According to PET-OMat-S (machine-learned potential), In<sub>3</sub>Se<sub>4</sub> (C2/m, monoclinic) has a volume per atom of 27.3 A^3/atom.
At the SevenNet-l3i5 (machine-learned potential) level, NiBiTe (P3m1, trigonal) shows a volume per atom of 24.4 A^3/atom.
At the PET-OMat-S+D3(BJ) (machine-learned potential) level, VP<sub>2</sub>S<sub>6</sub> (R3, rhombohedral) shows a volume per atom of 20.1 A^3/atom.
According to r2SCAN+SOC, Y<sub>3</sub>C (Immm, orthorhombic) has a volume per atom of 25.9 A^3/atom.